DFT results

With r²SCAN, we obtain for the Mn2FePtNi2 (110) surface (P4mm, no. 99) (5.8 Å film) a surface energy per unit area of 2.01 J/m².
With PBEsol, we obtain for the Ca2Zr3O8 (100) surface (C2/m, no. 12) (5.2 Å film) an EA of 0.86 eV.
With LDA, we obtain for PdAu4SnAs2 (Immm, no. 71) a density of electronic states g(E) within roughly 0.4 eV on either side of the Fermi level of 0.431 states/eV per atom.
Calculations on a S-for-O substitution (SO) in HfZr3O (R-3m, no. 166) (1 in 7) with HSE06 yield a density of electronic states g(E) within roughly 0.4 eV on either side of the Fermi level of 0.540 states/eV per atom.
Calculations on the Y2PdGa2 (010) surface (C2/m, no. 12) (8.6 Å film) with HSE06 yield an E_vac − EF of 3.53 eV.
Calculations on the (100) surface of SrPt2SnAs (P21/m) (9.1 Å film) with LDA yield an E_vac − EF of 3.95 eV.
Calculations on the Cu2ZnSiSSe3 (010) surface (Cm, no. 8) (7.7 Å film) with r2SCAN+rVV10 yield an EA of 3.92 eV.
Calculations on a Br-for-Cl substitution (BrCl) in LuH2O2Cl (Pnma, no. 62) (1 in 8) with r²SCAN yield a ΔE_sub of 0.59 eV.
Calculations on RbNaPb2As2 (P3m1, no. 156) with MACE-MPA-0 (machine-learned potential) yield a bulk modulus B of 22 GPa.
With SevenNet-l3i5 (machine-learned potential), we obtain for Br substituting for O in LiNbO2 (P63/mmc) (1 in 16) a ΔE_sub of 5.28 eV.
With HSE03, we obtain for the Ba3SnCl2 (001) surface (Immm, no. 71) (13.7 Å film) a computed min. direct gap of 0.395 eV.
With HSE06, we obtain for the SrHN (110) surface (I4mm, no. 107) (10.6 Å film) a computed bandgap of 1.88 eV.
With HSE06, we obtain for YSc2N (R-3m) a computed bandgap of 0.00 eV.
With PBEsol, we obtain for a Sb-for-C substitution (SbC) in copper(I) tetracyanoborate (P-43m, no. 215) (1 in 16) (remark: doubtful) a net magnetic moment of the simulation cell (spin only) of 0.334 Bohr magnetons and a maximum spin magnetic moment on a single atom of 0.075 Bohr magnetons.
Calculations on the Co2Pt2Cu (010) surface (Imm2, no. 44) (3.6 Å film) with r²SCAN yield an E_vac − EF of 4.83 eV.
Calculations on HfTiMoPd (P4mm, no. 99) with PBEsol yield a Debye temperature ΘD from the average sound velocity of 310.1 K.
Calculations on Ca2Mg10AlIn2Ga (C2, no. 5) with PBEsol (remark: doubtful: the k-mesh, or the interpolation on it, may be too coarse) yield an a-axis lattice constant of 9.824 Å, a cell parameter along the b axis of 11.63 Å, a cell length c of 6.908 Å and a β (conventional cell) of 110.6 degrees.
Calculations on Be3ZnSe4 (P-43m, no. 215) with HSE06 yield a computed maximum bandgap in the neighbourhood of the Fermi energy of 3.556 eV and a computed highest occupied to lowest unoccupied eigenvalue gap of 3.556 eV.
With MACE-MPA-0 (machine-learned potential), we obtain for the MgY2HfO6 (010) surface (P2_1/c, no. 14) (11.3 Å film) a surface energy per unit area of 1.29 J/m².
Calculations on Ti2MoNi (P4/mmm, no. 123) with v2-sregTM yield a computed bandgap of 0.00 eV.
Calculations on a Rh-for-Ni substitution (RhNi) (site 1 of 2) in SrNi4O8 (R-3m, no. 166) (1 in 8) with BEEF-vdW yield a density of electronic states g(E) within roughly 0.4 eV on either side of the Fermi level of 0.577 states/eV per atom, a spin polarization around the Fermi energy of 44.85 %, a net magnetic moment of the simulation cell (spin only) of 2.941 Bohr magnetons and a maximum spin magnetic moment on a single atom of 1.143 Bohr magnetons.
Calculations on RhCo (P4/mmm, no. 123) with LDA yield a magnetization M of 0.76 μB per atom.
Calculations on the GaGe2Bi (110) surface (I-42d, no. 122) (10.6 Å film) with HSEsol (remark: doubtful: it includes the strain energy of another functional's geometry) yield a surface energy per unit area of 0.74 J/m².
Calculations on Fe substituting for Al in Ca4Al6O13 (I-43m) (1 in 12) with r2SCAN+rVV10 yield a ΔE_sub of 4.59 eV.
Calculations on Cd3HgS4 (Pmn2_1, no. 31) with r²SCAN yield a heat of formation of -0.64 eV per atom.
With optB86b-vdW, we obtain for the Pd2NiAu (110) surface (P4/mmm, no. 123) (7.9 Å film) (remark: doubtful: it includes the strain energy of another functional's geometry) a surface energy per unit area of 1.84 J/m².
With vdW-DF-cx, we obtain for a Sc-for-Nb substitution (ScNb) in cubic Laves phase NbCr2 (1 in 8) (remark: doubtful: it includes the strain energy of another functional's geometry) a ΔE_sub of 0.05 eV.
Calculations on a Ta-for-Zn substitution (TaZn) in zinc telluride (P6_422, no. 181) (1 in 12) with PBEsol (remark: doubtful: the cell isn't fully relaxed) yield a net magnetic moment of the simulation cell (spin only) of 1 Bohr magnetons and a maximum spin magnetic moment on a single atom of 0.613 Bohr magnetons.
Calculations on the strontium peroxide (100) surface (Immm, no. 71) (6.3 Å film) with r²SCAN yield a surface energy per unit area of 0.91 J/m².
Calculations on the (100) surface of Fe2Ir (C2/m) (4.2 Å film) with HISS (remark: doubtful: it includes the strain energy of another functional's geometry) yield a surface energy per unit area of 2.49 J/m².
With PBEsol, we obtain for the (001) surface of HfNb2Sb (Cmcm) (7.1 Å film) an E_vac − EF of 4.03 eV.
With r²SCAN, we obtain for the Hf5In2 (100) surface (C2/m, no. 12) (6.3 Å film) an E_vac − EF of 3.47 eV.